* NaNbSe2 (space group P6_3/mmc, no. 194): r²SCAN+rVV10 with independent particles and r²SCAN+rVV10's gap electronic permittivity by independent particles 12.23, spread of the onset of absorption between polarisations 0.32 eV
* Hg3Ge3Si5O17 (space group P1, no. 1): r²SCAN with independent particles and HSE06's gap electronic permittivity by independent particles 3.49, spread of the onset of absorption between polarisations 0.52 eV, limiting solar efficiency of a film 500 nm thick 5.5 %, absorption coefficient at 589 nm 0.00 per μm
* Rb2TaNbN4 (space group I-4, no. 82): r²SCAN+rVV10 with independent particles and HSE06's gap electronic permittivity by independent particles 5.41, Abbe number 10.3, spread of the onset of absorption between polarisations 0.16 eV, limiting solar efficiency of a film 500 nm thick 2.2 %, absorption coefficient at 589 nm 0.00 per μm
* Tc4O11F6 (space group P-1): r²SCAN+rVV10 with independent particles and HSE06's gap electronic permittivity by independent particles 5.15, Abbe number 11.0, spread of the onset of absorption between polarisations 0.19 eV, limiting solar efficiency of a film 500 nm thick 2.9 %, absorption coefficient at 589 nm 0.00 per μm
* ordered Mg0.2Cd0.8Se (space group I-4, no. 82): r²SCAN+rVV10 with independent particles and r²SCAN+rVV10's gap electronic permittivity by independent particles 6.15, spread of the onset of absorption between polarisations 0.01 eV
* Pd2SBr2 (space group I41/amd): an independent-particle absorption spectrum (r²SCAN+rVV10, shifted to HSE06's gap) electronic permittivity by independent particles 6.07, spread of the onset of absorption between polarisations 0.17 eV, calculated height of the onset of absorption above the band gap 0.39 eV
* NbSe2Br2 (space group C2/m, no. 12): an independent-particle absorption spectrum (r²SCAN, shifted to HSE06's gap) electronic permittivity by independent particles 7.16, long-wave birefringence by independent particles 0.302, long-wave refractive index by independent particles 2.68, calculated height of the onset of absorption above the band gap 0.11 eV
* PdIBr (space group P21/c), gap: HSE06, wavelength: 589, thickness: 500: r²SCAN with independent particles and HSE06's gap electronic permittivity by independent particles 11.66
* ordered ZrSe1.5S0.5 (space group R-3m, no. 166), gap: G0W0, wavelength: 1550, thickness: 500: r²SCAN with independent particles and G0W0's gap electronic permittivity by independent particles 9.31
* KNb2Cl11 (space group P-1, no. 2): r²SCAN+rVV10 with independent particles and HSE06's gap electronic permittivity by independent particles 4.20, Abbe number 10.6, spread of the onset of absorption between polarisations 0.07 eV, limiting solar efficiency of a film 500 nm thick 1.5 %, absorption coefficient at 589 nm 0.00 per μm
* Sr2Sb2O2Se3 (space group C2/c): r²SCAN+rVV10 with independent particles and HSE06's gap electronic permittivity by independent particles 9.18, spread of the onset of absorption between polarisations 0.81 eV, limiting solar efficiency of a film 500 nm thick 26.4 %, absorption coefficient at 589 nm 6.33 per μm
* Ag3SBr (space group Pm-3m): an independent-particle absorption spectrum (r²SCAN+rVV10, shifted to HSE06's gap) electronic permittivity by independent particles 5.66, spread of the onset of absorption between polarisations 0.00 eV, calculated height of the onset of absorption above the band gap 1.17 eV
* Cs3In4Ga5 (space group I-4m2): r²SCAN with independent particles and r²SCAN's gap electronic permittivity by independent particles 28.11, spread of the onset of absorption between polarisations 0.21 eV
* AcTeBr (space group Pmmn, no. 59): r²SCAN with independent particles and HSE06's gap electronic permittivity by independent particles 4.81, Abbe number 10.0, spread of the onset of absorption between polarisations 0.25 eV, limiting solar efficiency of a film 500 nm thick 1.6 %, absorption coefficient at 589 nm 0.00 per μm
* Ga2Te3 (space group Cc, no. 9): r²SCAN with independent particles and HSE06's gap electronic permittivity by independent particles 9.35, spread of the onset of absorption between polarisations 0.32 eV, limiting solar efficiency of a film 500 nm thick 22.1 %, absorption coefficient at 589 nm 10.59 per μm
* Cs2SiTe3 (space group C2/m, no. 12): r²SCAN+rVV10 with independent particles and r²SCAN+rVV10's gap electronic permittivity by independent particles 5.28, spread of the onset of absorption between polarisations 0.23 eV
* AgNbMoO6 (space group P-1): r²SCAN with independent particles and HSE06's gap electronic permittivity by independent particles 5.15, spread of the onset of absorption between polarisations 0.36 eV, limiting solar efficiency of a film 500 nm thick 7.2 %, absorption coefficient at 589 nm 0.00 per μm
* CaTiN2 (space group Pmmn, no. 59): r²SCAN+rVV10 with independent particles and HSE06's gap electronic permittivity by independent particles 6.98, spread of the onset of absorption between polarisations 1.53 eV, limiting solar efficiency of a film 500 nm thick 25.4 %, absorption coefficient at 589 nm 8.42 per μm
* SrTiCl6 (space group P-1, no. 2): r²SCAN+rVV10 with independent particles and HSE06's gap electronic permittivity by independent particles 3.68, Abbe number 13.3, spread of the onset of absorption between polarisations 0.08 eV, limiting solar efficiency of a film 500 nm thick 1.0 %, absorption coefficient at 589 nm 0.00 per μm
* Na3VS4 (space group I-43m, no. 217): an independent-particle absorption spectrum (r²SCAN+rVV10, shifted to HSE06's gap) electronic permittivity by independent particles 6.02, long-wave birefringence by independent particles 0.000, long-wave refractive index by independent particles 2.45, spread of the onset of absorption between polarisations 0.00 eV, calculated height of the onset of absorption above the band gap 0.00 eV
* Cs3Sb2Br9 (space group P-3m1, no. 164): r²SCAN+rVV10 with independent particles and HSE06's gap electronic permittivity by independent particles 4.77, spread of the onset of absorption between polarisations 0.28 eV, limiting solar efficiency of a film 50 nm thick 7.7 %, absorption coefficient at 589 nm 0.00 per μm
* CaLa2GeI4 (space group P-3m1, no. 164), gap: G0W0, wavelength: 1064, thickness: 500: r²SCAN+rVV10 with independent particles and G0W0's gap electronic permittivity by independent particles 7.91
* NbOCl2 (space group C2): an independent-particle absorption spectrum (r²SCAN, shifted to HSE06's gap) electronic permittivity by independent particles 5.19, long-wave birefringence by independent particles 0.496, long-wave refractive index by independent particles 2.28, calculated height of the onset of absorption above the band gap 0.20 eV
* Ba2SnP2F2 (space group P-4m2, no. 115), gap: HSE06, wavelength: 589, thickness: 500: r²SCAN with independent particles and HSE06's gap electronic permittivity by independent particles 6.81